gallium zinc oxide (amorphous, 1 Ga per 2 Zn), O atom (neighbours Zn at 1.98 Å (which has 4 O), Ga at 2.00 Å (3 O), Zn at 2.06 Å (4 O), Zn at 2.31 Å (4 O); 4.35 Å from the defect) at an O vacancy holding one H (charge 0; as H on metal; the missing O was bonded to 1 Ga and 3 Zn; nearest metals Zn at 1.7 Å, Zn at 1.9 Å, Zn at 2.3 Å, Ga at 2.7 Å and Zn at 3.3 Å) by HSE06 on r2SCAN geometries (remark: a learned potential made the glass; this form is never the stable one in HSE06) => net s spin on the atom (in its PAW sphere) 0.017 electrons, net p spin on the atom (in its PAW sphere) 0.087 electrons